| crystal | system | theory | remark | thermodynamic threshold energy at 0 K [eV] |
|---|---|---|---|---|
| gas-phase negative ion formation via e⁻ + WOBr3 → WBr3 + O⁻ | - | B2GP-PLYP-D3(BJ)//ωB97X-D3(BJ) | not checked against measurements | 5.98 |
| electron-induced heterolytic cleavage GaHFCl → GaHF⁺ + Cl⁻ in the gas phase | - | CCSD(T)//ωB97X-D3(BJ) | not checked against measurements | 8.78 |
| gas-phase dissociative electron attachment e⁻ + Mo(SiMe3)F5 → Mo(SiMe3)F4⁻ + F | - | B2GP-PLYP-D3(BJ)//ωB97X-D3(BJ) | not checked against measurements; the neutral has a lower form | 0.72 |
| dissociative electron attachment to gas-phase HfO(OH) producing HfO⁻ and OH | - | PBE0-D3(BJ)//ωB97X-D3(BJ) | not checked against measurements | 4.09 |
| the gas-phase dissociative electron attachment e⁻ + MoFCl2 → MoCl2⁻ + F | - | r2SCAN-D4//ωB97X-D3(BJ) | not checked against measurements | 2.96 |
| gas-phase ion-pair formation e⁻ + Mo(CO)(CNMe) → Mo(CNMe)⁻ + CO⁺ + e⁻ | CNMe: methyl isocyanide | B2GP-PLYP-D3(BJ)//ωB97X-D3(BJ) | not checked against measurements; a ground state's spin is unsure | 15.24 |
| gas-phase ion-pair formation e⁻ + Ir(C4H6) → Ir⁻ + 1,3-C4H6⁺ + e⁻ | ligand: butadiene | r2SCAN-D4//ωB97X-D3(BJ) | not checked against measurements | 9.55 |
| gas-phase dissociative ionization e⁻ + ZrCl3(OEt) → ZrCl2(OEt) + Cl⁺ + 2 e⁻ | - | ωB97M-V//ωB97X-D3(BJ) | not checked against measurements | 17.97 |
| gas-phase dissociative ionization e⁻ + ZnEt2(SMe2) → ZnEt2⁺ + Me2S + 2 e⁻ | - | PBE0-D3(BJ)//ωB97X-D3(BJ) | not checked against measurements | 8.22 |
| gas-phase ion-pair formation e⁻ + SiHMe → SiH⁺ + CH3⁻ + e⁻ | - | CCSD(T)//ωB97X-D3(BJ) | not checked against measurements | 10.97 |
| dissociative attachment process e + SnClBr → Br + SnCl⁻ in the gas phase | - | B2GP-PLYP-D3(BJ)//ωB97X-D3(BJ) | not checked against measurements | 2.09 |
| gas-phase dissociative ionization e⁻ + Zr(NMe2)(OH)3 → Zr(NMe2)(OH)2⁺ + OH + 2 e⁻ | - | PBE0-D3(BJ)//ωB97X-D3(BJ) | not checked against measurements | 11.03 |